DFT results

monoclinic YScFe₂CGe₂ (Cm, no. 8), (010)-oriented surface, 7.7 Å slab; HSE06 (remark: doubtful: it includes the strain energy of another functional's geometry); surface energy γ: 1.38 J m⁻²
Sr5CaO6 (C2/m); MACE-MPA-0 (machine-learned potential); atomic volume: 17.0 Å³ per atom
hexagonal Ca₃BPO₃ (P6₃/mmc, no. 194), Se replacing P, substitution level 1/6; r²SCAN (remark: doubtful: the moment doesn't fit the electron count, so bands are partly filled on this k-mesh); total spin moment per cell: 0.889 μ_B; largest local spin magnetic moment μ_spin: 0.026 μ_B
hexagonal Sc₃Cu₄Si₂ (P-62m, no. 189), (10-10)-oriented surface, 21.9 Å slab; WC (remark: doubtful: it includes the strain energy of another functional's geometry); surface energy γ: 2.10 J m⁻²
CaMo6Te6 (P-6); HSE06; calculated ε(lowest unoccupied) − ε(highest occupied): 0.000 eV
hexagonal LiC₆ (P6/mmm, no. 191), (10-10)-oriented surface, 11.2 Å slab; r²SCAN; surface energy γ: 4.02 J m⁻²
Li2Ga2SeTe3 (C2); MACE-MPA-0+D3(BJ) (machine-learned potential); Debye temperature ΘD from the average sound velocity: 189.2 K
half-Heusler ThRhSb; HSEsol; calculated Eg^dir: 1.686 eV
rhombohedral Al₈C₃N₄ (R-3m, no. 166), As replacing Al (next to 1 N), substitution level 1/24; r2SCAN+D4; DOS near EF (about ±0.4 eV): 0.123 states/eV per atom
orthorhombic ordered ZnSe₀.₄Te₀.₆ (Imm2, no. 44); Stillinger-Weber (force field) (remark: without LO-TO splitting); maximum zone-center phonon frequency (no LO-TO splitting): 318 cm⁻¹
tetragonal LaPdGeP (P4/nmm, no. 129); PBEsol; DOS near EF (about ±0.2 eV): 0.513 states/eV per atom; modulus of rigidity (Hill average): 37.63 GPa; E_VRH: 99.00 GPa; C11: 131.2 GPa; C12: 79.13 GPa; C13: 55.83 GPa
tetragonal Cs₂NiCl₅ (I4mm, no. 107), neutral Cl vacancy (site 2 of 2), supercell size: 32 atoms; HSE06 (remark: doubtful); calculated widest DOS gap near the Fermi level EF: 1.571 eV